{"compound": "Fe2As2O7", "space_group": "P21/c", "method": "HSE06", "remark": "doubtful", "computed band gap Eg [eV]": 1.36}
{"compound": "Bi3 In1 S2 Te4", "space_group": "R3m", "method": "r²SCAN+D3(BJ)", "directionally averaged hole effective mass (harmonic mean) [m0]": 0.339}
{"compound": "Co1 Rh1 Zr4", "space_group": "I422", "method": "PET-OMat-S (machine-learned potential)", "isotropic shear modulus μ (Hill approximation) [GPa]": 10.75, "VRH-averaged elastic modulus E [GPa]": 31.25, "elastic constant C11 [GPa]": 142.8, "elastic constant C12 [GPa]": 127.0, "elastic constant C13 [GPa]": 96.02, "elastic constant C33 [GPa]": 114.8}
{"compound": "Pd8Li", "space_group": "I4/mmm", "system": "on the lattice of Pd8Cu", "method": "HSE03", "electronic density of states near the Fermi level (within about 0.2 eV) [states/eV per atom]": 0.964}